1. SiF₂I adsorbed on the Si-terminated Mo₃Si(110) surface: rev-vdW-DF2 d(Si_ads–Mo_surf), shortest 2.49 Å, d(I_ads–Mo_surf), shortest 2.93 Å, length of the F–Si bond in the adsorbed state 1.61 Å, length of the Si–I bond in the adsorbed state 2.71 Å
2. 5-atom Ta cluster on the bare TaC(100) surface, putative global minimum, unreacted with the surface: RPBE (remark: the same calculation in r2SCAN+rVV10 missed its lab check; rests on an intact structure that is metastable against reacting with the surface) energy required to break up into separate 3- and 2-atom clusters on the surface 2.73 eV
3. pristine wurtzite ZnO(10-10), reaction ZnCl2(en)* + 2 H* (on O) → Zn vacancy holding 2 H + ZnCl2(en)(g) (en = ethylenediamine) at a top Zn atom (originally bonded to 3 O), 1.34 nm² surface cell: r²SCAN+rVV10 (remark: not checked against measurements; a state may be metastable) E_des(etch product) 3.41 eV
4. gaseous SiF3(dmae), name: (2-dimethylaminoethoxy)trifluorosilane: r²SCAN-D4//ωB97X-D3(BJ) (remark: not checked against measurements) vertical ionisation energy (VIE) 9.95 eV, adiabatic ionization energy (rearranged cation) 7.77 eV
5. amorphous oxide with a metal composition of In:Ga:Zn = 5:1:3, O atom (bonded to 1 In and 3 Zn; to 2 In and 2 Zn without the defect; 3.30 Å from the defect) at an O vacancy holding one H (charge -1; as H on metal; the missing O was bonded to 2 In, 1 Ga and 1 Zn; nearest metals In at 1.8 Å, In at 1.9 Å, In at 2.7 Å, In at 3.3 Å and Ga at 3.6 Å): LAK on r²SCAN geometries (remark: such values missed their lab check; a learned potential made the glass; it may ionize in a larger cell; metals trap two of the electrons, and in HSE06 such forms are almost never as stable as charge +1) C_Q(¹⁷O) -2.13 MHz
6. platinum dialuminide (PtAl₂) in Fm-3m, No. 225, (1 0 0)-oriented surface, outer planes as cut: Al2/Pt/Al2/Pt at depths of 0.0/1.5/3.0/4.4 Å: rev-vdW-DF2 (remark: not checked against measurements) surface energy γ (at mid-range chemical potentials) 1.65 J m-2, surface energy γ (Al-poor limit) 1.82 J m-2, surface energy γ (Al-rich limit) 1.48 J m-2
7. gas-phase dissociative ionization e⁻ + Et2S → CH3CH2S⁺ (rearranged) + C2H5 + 2 e⁻, parent molecule: diethyl sulfide: CCSD(T)//ωB97X-D3(BJ) (remark: not checked against measurements) reaction threshold energy from thermochemistry at 0 K 10.26 eV
8. α-quartz silica in P3₂21, No. 154, C(O)–B(Si), charge +1, C1 symmetry, local vibrational mode: the 3rd highest of 4: HSE06 at r²SCAN's lattice (remark: its lab check passed, but had no case like this) harmonic frequency ω 1334 cm⁻¹
9. solid Ti(C5H12N3)2(C5H5)Cl (C5H12N3 has SMILES CN(C)C(=[N-])N(C)C), P21/c molecular crystal with 4 formula units in the primitive unit cell: rev-vdW-DF2 average Ti-Cl bond distance 2.390 Å, average Ti-N bond distance 1.838 Å, average Ti-C bond distance 2.416 Å, shortest intermolecular d(C···H) 2.61 Å, shortest intermolecular d(N···H) 2.53 Å, shortest intermolecular H···H distance 2.08 Å
10. boron-doped germanium (Fd-3m) with a substitutional dopant concentration of 6.8×10²⁰ cm⁻³ (1.56 at.%), periodically repeated neutral dopants, lattice constants fixed at the undoped r2SCAN values, no SOC, L-point conduction band edge: r²SCAN (remark: not checked against measurements) Ec(Γ) − E_CBM in the undoped host -0.062 eV, doping-induced change in the conduction valley offset EΓ − Ec -0.004 eV, energy of the Δ valley (0.81 of the way from Γ to X) above the conduction band minimum in the undoped host 0.346 eV, Δ(E_valley − Ec), doped minus undoped, for the CB valley at 0.81 of Γ→X 0.012 eV
11. gas-phase unimolecular decomposition of the MoOFCl cation to MoOF + Cl⁺: ωB97M-V//ωB97X-D3(BJ) (remark: not checked against measurements) energy of dissociation at 0 K 7.87 eV
12. loss of one H atom from adsorbed SiH₂ to the Ru(0001) surface, leaving SiH* and H*: harmonic transition-state theory on r²SCAN+rVV10//rev-vdW-DF2 (remark: the same calculation in rev-vdW-DF2 missed its lab check on barriers) log10 kb (s⁻¹ per site, unit coverages) at 300 °C 12.0